Within r2SCAN with HSE06 band edges, a substitutional Co impurity at the Ga site in GaP (growth conditions chosen to minimise the dopant's formation energy, chemical potentials of -0.38 eV (Co) and -0.39 eV (Ga) referenced to the elements) (remark: not checked against measurements) is found to have a formation energy in the +2 charge state with the Fermi level at the valence band maximum of 1.78 eV, a formation energy in the 0 charge state with the Fermi level at the valence band maximum of 1.87 eV, a formation energy in the -1 charge state with the Fermi level at the valence band maximum of 2.17 eV, a formation energy in the -2 charge state with the Fermi level at the valence band maximum of 4.10 eV, a formation energy in the -3 charge state with the Fermi level at the valence band maximum of 6.96 eV and a formation energy with the Fermi level at midgap of 1.04 eV. Within r2SCAN with HSE06 band edges, a substitutional Sb impurity at the Y site in YAl3N4 (Cm) (chemically ordered alloy, growth conditions giving the lowest formation energy, Δμ(Sb) = 0 eV, Δμ(Y) = -2.89 eV with respect to elemental Sb and Y) (remark: the host itself is unstable; the chemical potentials are unsure; not checked against measurements) is found to have a formation energy in the +2 charge state with the Fermi level at the valence band maximum of -3.17 eV, a formation energy in the +1 charge state with the Fermi level at the valence band maximum of -0.63 eV, a formation energy in the 0 charge state with the Fermi level at the valence band maximum of 2.16 eV and a formation energy with the Fermi level at midgap of 0.54 eV. Co on Sn's site in rutile SnO2 (P42/mnm) (in the growth that favours it most, with chemical potentials relative to the elements of -1.77 eV for Co and -3.41 eV for Sn) was studied in r2SCAN with HSE06 band edges (remark: the defect may not keep this charge in a larger cell; not checked against measurements), where its formation energy in the +2 charge state with the Fermi level at the valence band maximum equals 1.42 eV. B in an interstitial position in β-Ga2O3 (dopant-favourable growth limit, μ_B − μ_B(elemental) = -1.44 eV) was studied in r2SCAN with HSE06 band edges + a hydrogenic model with r2SCAN's band mass (remark: a lower state may be missing; not checked against measurements), where its formation energy in the 0 charge state with the Fermi level at the valence band maximum equals 4.66 eV. A substitutional Fe impurity at the In site in InP (growth conditions chosen to minimise the dopant's formation energy, chemical potentials of -0.25 eV (Fe) and 0 eV (In) referenced to the elements) was studied in r2SCAN+rVV10 with HSE06 band edges (remark: not checked against measurements), where its formation energy in the 0 charge state with the Fermi level at the valence band maximum equals 1.63 eV, its formation energy in the -1 charge state with the Fermi level at the valence band maximum equals 2.54 eV, its formation energy in the -2 charge state with the Fermi level at the valence band maximum equals 4.37 eV and its formation energy with the Fermi level at midgap equals 1.63 eV. Interstitial W in Dy2O3 (Ia-3) (in the growth that favours it most, with chemical potentials relative to the elements of 0 eV for W) was studied in r2SCAN with HSE06 band edges (remark: a lower state may be missing; an unsure finite-size correction; the guest's 4f shell is frozen; not checked against measurements), where its formation energy in the +6 charge state with the Fermi level at the valence band maximum equals -9.30 eV, its formation energy in the +5 charge state with the Fermi level at the valence band maximum equals -7.79 eV, its formation energy in the +4 charge state with the Fermi level at the valence band maximum equals -5.94 eV, its formation energy in the +3 charge state with the Fermi level at the valence band maximum equals -4.02 eV and its formation energy with the Fermi level at midgap equals 4.16 eV. Within r2SCAN with HSE06 band edges, a substitutional Fe impurity at the Si site in alpha-Si3N4 (Wyckoff 6c, CN = 4 (N), d_avg = 1.74 Å, growth conditions minimizing the formation energy, with μ_Fe − μ_Fe(element) = 0 eV and μ_Si − μ_Si(element) = -1.6 eV) (remark: an unsure finite-size correction; not checked against measurements) is found to have a formation energy in the -3 charge state with the Fermi level at the valence band maximum of 15.57 eV and a formation energy in the -4 charge state with the Fermi level at the valence band maximum of 21.85 eV. Within r2SCAN with HSE06 band edges, S on O's site in ZrO2 (Pca21) (on the 4a site with 3 Zr + 1 O neighbours at a mean 2.23 Å, in the growth that favours it most, with chemical potentials relative to the elements of -1.89 eV for S and -4.68 eV for O) (remark: an unsure finite-size correction; not checked against measurements) is found to have a formation energy in the +4 charge state with the Fermi level at the valence band maximum of -4.41 eV. Within r2SCAN+rVV10 with HSE06 band edges, a substitutional Ti impurity at the Zn site in ZnTe (growth conditions chosen to minimise the dopant's formation energy, chemical potentials of -0.75 eV (Ti) and -0.08 eV (Zn) referenced to the elements) (remark: not checked against measurements) is found to have a formation energy in the +2 charge state with the Fermi level at the valence band maximum of 0.10 eV, a formation energy in the +1 charge state with the Fermi level at the valence band maximum of 0.28 eV, a formation energy in the 0 charge state with the Fermi level at the valence band maximum of 1.07 eV, a formation energy in the -1 charge state with the Fermi level at the valence band maximum of 3.39 eV and a formation energy with the Fermi level at midgap of 1.07 eV. Within r2SCAN+rVV10 with HSE06 band edges, Zn in an interstitial position in 2H-MoS2 (dopant-favourable growth limit, μ_Zn − μ_Zn(elemental) = -0.46 eV) (remark: a lower state may be missing; not checked against measurements) is found to have a formation energy in the +2 charge state with the Fermi level at the valence band maximum of 0.54 eV, a formation energy in the +1 charge state with the Fermi level at the valence band maximum of 1.08 eV, a formation energy in the 0 charge state with the Fermi level at the valence band maximum of 1.94 eV and a formation energy with the Fermi level at midgap of 1.82 eV. A substitutional Al impurity at the Ba site in tetragonal BaTiO3 (growth conditions chosen to minimise the dopant's formation energy, chemical potentials of -1.6 eV (Al) and -2.29 eV (Ba) referenced to the elements) was studied in r2SCAN with HSE06 band edges + a hydrogenic model with r2SCAN's band mass (remark: the perfect host is probably unstable at 0 K; not checked against measurements), where its formation energy in the 0 charge state with the Fermi level at the valence band maximum equals 2.47 eV. Within r2SCAN with HSE06 band edges + a polaron self-interaction correction, Mg on Ti's site in tetragonal PbTiO3 (P4mm) (in the growth that favours it most, with chemical potentials relative to the elements of -4.88 eV for Mg and -8.05 eV for Ti) (remark: not checked against measurements) is found to have a formation energy in the -1 charge state with the Fermi level at the valence band maximum of 2.48 eV. Within r2SCAN+rVV10 with HSE06 band edges, Al in an interstitial position in wurtzite CdSe (P6_3mc) (dopant-favourable growth limit, μ_Al − μ_Al(elemental) = -0.44 eV) (remark: a lower state may be missing; the guest may have taken a host atom's site; not checked against measurements) is found to have a formation energy in the +1 charge state with the Fermi level at the valence band maximum of 0.63 eV. Within r2SCAN with HSE06 band edges, Ru in an interstitial position in GaN (dopant-favourable growth limit, μ_Ru − μ_Ru(elemental) = -0.79 eV) (remark: a lower state may be missing; the defect may not keep this charge in a larger cell; an unsure finite-size correction; not checked against measurements) is found to have a formation energy in the +4 charge state with the Fermi level at the valence band maximum of 4.16 eV. A substitutional Pb impurity at the B site in h-BN (growth conditions chosen to minimise the dopant's formation energy, chemical potentials of 0 eV (Pb) and -1.77 eV (B) referenced to the elements) was studied in r2SCAN+rVV10 with HSE06 band edges (remark: not converged with the cell's size; an unsure finite-size correction; not checked against measurements), where its formation energy in the -3 charge state with the Fermi level at the valence band maximum equals 21.07 eV. Interstitial C in CuAu-ordered GaAlAs2 (P-4m2) (an ordered alloy, in the growth that favours it most, with chemical potentials relative to the elements of 0 eV for C) was studied in r2SCAN with HSE06 band edges (remark: a lower state may be missing; not checked against measurements), where its formation energy in the +2 charge state with the Fermi level at the valence band maximum equals 4.16 eV, its formation energy in the +1 charge state with the Fermi level at the valence band maximum equals 3.93 eV, its formation energy in the 0 charge state with the Fermi level at the valence band maximum equals 4.37 eV, its formation energy in the -1 charge state with the Fermi level at the valence band maximum equals 5.72 eV, its formation energy in the -2 charge state with the Fermi level at the valence band maximum equals 7.15 eV and its formation energy with the Fermi level at midgap equals 4.37 eV.